Calculated properties

| Compound | Symmetry | System | Functional | Remark | Result |
|---|---|---|---|---|---|
| BaPdGa | P-6m2 | - | DFT (PBEsol) | - | resistivity at 300 K 36.5 μΩ cm |
| In4BAs5 | R3m | - | AM05 | doubtful: it includes the strain energy of another functional's geometry | formation energy 0.04 eV/atom |
| LuAlCl6 | C2 | - | r²SCAN+D3(BJ) | - | lowest optical phonon at the zone centre (negative if imaginary) 57.47 cm⁻¹ |
| TaVTi4Ga2 | I4/mmm | - | SevenNet-l3i5 (machine-learned potential) | doubtful: it relaxed to a cell whose proportions differ from the given one's by over 8%; without LO-TO splitting | highest zone-center phonon 281 cm-1 |
| Ga4NAs2Sb | I-4 | - | TASK | - | electron effective mass 0.05 m_e |
| RbLiZnS2 | C2/c | (100) plane strained biaxially by +3% | OFR2 | - | energy relative to the unstrained cell 7.249 meV/atom; mean in-plane stress, positive in tension 1.673 GPa |
| Ga2Si2O7 | C2/m | lattice parameters set to In2Si2O7 values | PBEsol+D3(BJ) | - | calculated smallest direct gap 2.139 eV |
| TiSi2C3 | P3m1 | - | optB88-vdW | - | calculated smallest direct gap 1.152 eV |
| ZrSnO4 | Cmmm | under 4 GPa pressure | DFT (r2SCAN) | - | volume 12.3 Å³/atom |
| HfTaF6 | Fm-3m | - | MACE-MPA-0 (machine-learned potential) | - | lowest optical phonon at the zone centre (negative if imaginary) -99.66 cm⁻¹ |
| ScZn2Al3 | P6/mmm | - | r²SCAN-L | - | formation energy -0.13 eV/atom |
| Ca3BeN2O | P4/mmm | - | TPSS | - | electron effective mass 0.34 m_e |
| La4In4SeS | C2/m | - | HISS+SOC | - | calculated band gap 0.00 eV |
| Ca2Ga3Si | Cm | - | DFT (LDA) | - | formation energy -0.51 eV/atom |
| In3Ga2P3Sb2 | R3m | +1% uniaxial strain along [1-100] | PBEsol0+SOC | - | energy relative to the unstrained cell 1.036 meV/atom; uniaxial stress, positive in tension 1.158 GPa |
| MgLi2SnTe4 | I-4 | - | DFT (PBEsol) | - | volume 32.2 Å³/atom |